Calculated properties

* ordered Sn0.5Ge0.5N [No. 46], -1.5% biaxial strain parallel to (001): r²SCAN maximum first-shell Ge–neighbour separation r_max 1.891 Å, strain perpendicular to the (001) plane 0.635 %
* GeSi2N4 [Imma], +1.6% biaxial strain in the (001) plane: PBEsol maximum first-shell Ge–neighbour separation r_max 1.982 Å, strain perpendicular to the (001) plane -1.172 %
* SnGeSi4N8 [Pm], -2% biaxial strain in the (001) plane: PBE maximum first-shell Ge–neighbour separation r_max 1.859 Å, strain perpendicular to the (001) plane 1.352 %
* ordered Si0.5Ge0.5 [No. 53]: PBE maximum first-shell Ge–neighbour separation r_max 2.484 Å
* Ge2NiPt2 [No. 38]: PBE maximum first-shell Ge–neighbour separation r_max 2.743 Å
* ordered TiGe0.5Si1.5 [No. 21], -1.2% [001] uniaxial strain: PBE maximum first-shell Ge–neighbour separation r_max 2.823 Å, mean transverse normal strain 0.088 %
* orthorhombic nickel germanide [No. 62], +2.4% [100] uniaxial strain: PBEsol maximum first-shell Ge–neighbour separation r_max 2.485 Å, mean transverse normal strain -0.911 %
* CoGeNiSi [No. 31], -1.2% [010] uniaxial strain: LDA maximum first-shell Ge–neighbour separation r_max 2.689 Å, mean transverse normal strain 0.574 %
* ordered GeS0.25Se0.75 [No. 4], -1.2% [010] uniaxial strain: rev-vdW-DF2 maximum first-shell Ge–neighbour separation r_max 2.625 Å, mean transverse normal strain 0.347 %
* ordered Ge0.25Si0.75O2 [No. 5], -1.5% [010] uniaxial strain: PBEsol maximum first-shell Ge–neighbour separation r_max 1.743 Å, mean transverse normal strain 0.039 %
* ordered GeSe0.5S0.5 [No. 26], +2.4% biaxial strain parallel to (001): rev-vdW-DF2 maximum first-shell Ge–neighbour separation r_max 2.607 Å, strain perpendicular to the (001) plane -1.092 %
* GeRb2Se3 [No. 12], -1.5% biaxial strain parallel to (001): PBEsol maximum first-shell Ge–neighbour separation r_max 2.440 Å, strain perpendicular to the (001) plane 0.965 %
* Ge7Ni7PtSi [No. 8], +0.8% biaxial strain parallel to (001): PBEsol maximum first-shell Ge–neighbour separation r_max 2.830 Å, strain perpendicular to the (001) plane -0.849 %
* PdNiGeSi [Pm], +4.5% biaxial strain in the (001) plane: PBE maximum first-shell Ge–neighbour separation r_max 2.996 Å, strain perpendicular to the (001) plane -4.463 %
* CrGe2S3 [Immm], -1.2% uniaxial strain along [001]: PBEsol maximum first-shell Ge–neighbour separation r_max 2.711 Å, mean transverse normal strain 0.384 %
* ordered Sn0.25Ge0.25Si0.5O2 [No. 47], +0.5% [010] uniaxial strain: PBEsol maximum first-shell Ge–neighbour separation r_max 1.977 Å, mean transverse normal strain -0.081 %
* GeNiPtSi [No. 4], +1% biaxial strain parallel to (100): PBEsol maximum first-shell Ge–neighbour separation r_max 2.936 Å, strain perpendicular to the (100) plane -1.300 %
* ZrGeSi4N8 [Pm], +3% uniaxial strain along [001]: PBE maximum first-shell Ge–neighbour separation r_max 1.928 Å, mean transverse normal strain -0.908 %
* ordered PdNiGe0.5Si1.5 [No. 6], -1.5% [001] uniaxial strain: PBE maximum first-shell Ge–neighbour separation r_max 2.704 Å, mean transverse normal strain 0.579 %
* Ge2NiPt [No. 26], -3% [001] uniaxial strain: PBEsol maximum first-shell Ge–neighbour separation r_max 2.897 Å, mean transverse normal strain 1.214 %
* Ge2HfO8Sn [No. 35], +2.25% biaxial strain parallel to (001): PBEsol maximum first-shell Ge–neighbour separation r_max 2.010 Å, strain perpendicular to the (001) plane -1.326 %
* Zn3Al2Ge3N8 [Pm], -1.6% uniaxial strain along [100]: PBEsol maximum first-shell Ge–neighbour separation r_max 1.972 Å, mean transverse normal strain 0.582 %
* orthorhombic GeS [Pnma]: rev-vdW-DF2 maximum first-shell Ge–neighbour separation r_max 2.467 Å
* Ge2N4Si [No. 9], -1.2% biaxial strain parallel to (001): PBEsol maximum first-shell Ge–neighbour separation r_max 1.867 Å, strain perpendicular to the (001) plane 0.738 %